formula  case  method  remark  result
amorphous InGaZnO4 (a-InGaZnO4)  O atom (bonded to 2 Ga and 1 Zn; 3.91 Å from the defect) at an O vacancy holding two H (charge +2; as one H on metal and a hydroxyl; the missing O was bonded to 2 In and 1 Ga; nearest metals Ga at 1.8 Å, In at 2.1 Å, In at 3.0 Å, Ga at 3.7 Å and Ga at 3.7 Å)  LAK on r²SCAN geometries  such values missed their lab check; a learned potential made the glass  quadrupole coupling C_Q of ¹⁷O 5.09 MHz
a-InZnO (In:Zn = 1:5)  O atom (neighbours Zn at 2.03 Å (which has 3 O), Zn at 2.03 Å (5 O), Zn at 2.05 Å (4 O), Zn at 2.10 Å (4 O), Zn at 2.23 Å (5 O); 2.54 Å from the defect) at interstitial H (charge -1; as H on metal; nearest metals Zn at 1.6 Å, Zn at 1.7 Å, Zn at 2.4 Å, Zn at 2.6 Å and Zn at 3.1 Å)  r²SCAN ΔSCF  not checked against measurements; a learned potential made the glass; usually not the lowest form at this charge; without the cell's charged background, about 0.2 eV higher per unit of positive charge  core-level O 1s binding-energy shift (relative to its element's mean in the defect-free film) -0.48 eV